Calculated properties

1. the reaction Al(N(CH3)2)3* → Al(N(CH3)2)2* + N(CH3)2* on Al/Ni-terminated NiAl(110) precovered with 3.0 (Cp) per nm², 1.64 nm² cell: harmonic transition-state theory on optB88-vdW//rev-vdW-DF2 (remark: the same calculation in rev-vdW-DF2 missed its lab check on clean surfaces' barriers; the layer rearranges into a higher form than its reference, and a lower one may exist; may be too fast, as any rise to the separated fragments isn't counted) log10(k_f/s⁻¹) at 200 °C 2.2, log10(k_f/s⁻¹) at 300 °C 3.5, log10(k_f/s⁻¹) at 400 °C 4.4, common logarithm of the reaction probability per surface collision from the gas phase at 300 °C, layer blocking not included -4.9
2. the reaction MoO2(acac)2* → MoO2(CH3C(O)CHC(CH2)O)(acac)* + H* on Mo(321) precovered with 7.8 H per nm², 1.67 nm² cell, acac: acetylacetonate: r2SCAN+rVV10//rev-vdW-DF2 (remark: the same calculation in rev-vdW-DF2 missed its lab check on clean surfaces' barriers; the barrier may be far too high, as the path may not begin at the reactant's lowest pose; further bonds break past the saddle) energy barrier for the surface reaction from the adsorbed initial state 0.92 eV, transition-state energy referenced to the vapor-phase reactant -6.23 eV
3. antipolar orthorhombic Hf0.5Zr0.5O2 (Pbca) with 6.25% of the cations replaced by La and 3.12% of the anions by H, fully relaxed, single Hf15Zr15La2O62H2 SQS: r2SCAN+rVV10 effective coordination of La atoms 6.9, mean bond length at La sites 2.366 angstrom, effective coordination of Hf atoms 6.9, mean bond length at Hf sites 2.133 angstrom, effective coordination of Zr atoms 6.8, mean bond length at Zr sites 2.149 angstrom
4. 4H-silicon carbide, (C_Si–F_C) defect complex, Si_h–C_k site pair, total magnetization 1 μ_B (q = 0) and 0 μ_B (q = -1): HISS (remark: such barriers missed their lab check, and real ones can be far lower) classical e⁻ capture barrier (CCD curve crossing, q_initial = 0) 0.02 eV, Marcus electron-capture barrier, q = 0 0.04 eV